Calculated properties

With r2SCAN+D3(BJ), we obtain for Bi4As2S3 in P-3m1, no. 164 an E_f of -0.25 eV/atom.

With HSE, we obtain for SrGeH6 in Fm-3m, no. 225 a crystallographic density Dx of 2.113 g/cm³, a nearest-neighbor distance averaged over all atoms of 1.752 Å, an a-axis lattice constant of 8.055 Å and an average distance from the H site to its first coordination shell of 1.664 Å.